DFT results

Formula  Symmetry  Case  Functional  Result
BaCu2HfSe4 (001) surface  I222  4.2 Å thick layer  r2SCAN  E_surf 0.24 J/m²
perovskite SrHfS3  Pnma  (100) surface, 3.5 Å film  HSE06  calculated minimum direct energy gap 1.559 eV
KCuS (001) surface  Pnma  15.5 Å thick layer  HSE06  E_vac − E_VBM 4.49 eV
TiBr2  C2/m  sheet, 2 layers  HSE06+D3  electron affinity χ 4.10 eV